Simulation summary

formula; symmetry; case; theory; result
sodium terbium oxide NaTbO2; I41/amd, tetragonal; (001) biaxial strain, ε = -0.5%; PET-OMat-S (machine-learned potential); lowest zone-center optical phonon frequency (negative if imaginary) 71.26 cm-1
intermetallic YHfInGa; F-43m, cubic; -; MACE-MPA-0 (machine-learned potential); lowest zone-center optical phonon frequency (negative if imaginary) 87.85 cm-1
AlGa3P2Sb2; C2; -1% biaxial strain in the (100) plane; PBEsol; lowest zone-center optical phonon frequency (negative if imaginary) 67.17 cm-1
lanthanum gold zinc phosphide LaAuZnP2; P3m1, trigonal; with the lattice vectors of LaAuZnAs2; PET-OMat-S (machine-learned potential); lowest zone-center optical phonon frequency (negative if imaginary) 54.27 cm-1
sodium silver indium sulfide NaAgIn2S4; I-4, tetragonal; -; HSE06; lowest zone-center optical phonon frequency (negative if imaginary) 51.14 cm-1
In4NPAs2; P-4m2, tetragonal; -; r²SCAN; lowest zone-center optical phonon frequency (negative if imaginary) 46.60 cm-1
intermetallic Ti2TaW5; C2/m, monoclinic; under biaxial strain of +4.5% in the (001) plane, other dimensions fixed; PBEsol; lowest zone-center optical phonon frequency (negative if imaginary) 109.3 cm-1
intermetallic Sc3Cu2Zn; P4/mmm, tetragonal; under uniaxial strain of +0.5% in the [110] direction; r²SCAN; lowest zone-center optical phonon frequency (negative if imaginary) 102.9 cm-1
strontium hafnium selenide Sr2HfSe4; I4/mmm, tetragonal; with the lattice vectors of Ba2HfSe4; r²SCAN; lowest zone-center optical phonon frequency (negative if imaginary) -41.35 cm-1
strontium gold phosphide SrAuP; P-6m2, hexagonal; -; r²SCAN; lowest zone-center optical phonon frequency (negative if imaginary) 96.92 cm-1
SrZrSO6; P312, trigonal; -; r2SCAN+D3(BJ)-ATM; "lowest zone-center optical phonon frequency (negative if imaginary) 43.36 cm-1; orientationally averaged electronic relative permittivity εr,∞ 3.484; isotropically averaged refractive index n(λ → ∞) 1.867; linear birefringence (e-ray index minus o-ray index) -0.235"
intermetallic Ta4Nb4NiPd3; I4mm, tetragonal; at a pressure of 1.5 GPa; r²SCAN; lowest zone-center optical phonon frequency (negative if imaginary) 60.38 cm-1